* adsorbate-free InAs(110), reaction H2Se(g) → SeH* + H* (dissociative adsorption; SeH goes to the In atom and H to the As atom) at two bonded surface atoms (bare In and bare As), cell cross-section 1.57 nm² parallel to the surface: r2SCAN+rVV10 qB(reacting As, TS) -0.67 e, qB(reacting In, TS) 0.85 e, qB(reacting Se, TS) -0.20 e, qB(reacting H, TS) 0.04 e
* otherwise uncovered (110) surface of GaAs, reaction Cl* + H* → HCl(g) (recombinative desorption) at two bonded surface atoms (Ga-Cl and As-H), cell cross-section 1.35 nm² parallel to the surface: r2SCAN+rVV10 qB(reacting As, TS) -0.67 e, qB(reacting Ga, TS) 0.85 e, qB(reacting H, TS) 0.20 e, qB(reacting Cl, TS) -0.51 e